DFT results

PW91 gives a freestanding sheet of trigonal vanadium disulfide (P-3m1, No. 164) (2-layer stack) a work function Φ of 5.45 eV.
LDA predicts that orthorhombic ordered Cd0.25Zn0.75S (010) (Amm2, No. 38) (14.0 Å thick film) has a work function Φ of 4.82 eV.
vdW-DF-C09 predicts that fcc iridium (001) (9.6 Å thick film) has a work function Φ of 5.26 eV. When the (001) surface of Ir (Fm-3m) is measured, the work function is 5.67 eV (fcc, single crystal, (001) face).
PBEsol gives the (10-11) surface of PtTe (R-3m) (10.1 Å film) a work function Φ of 4.82 eV.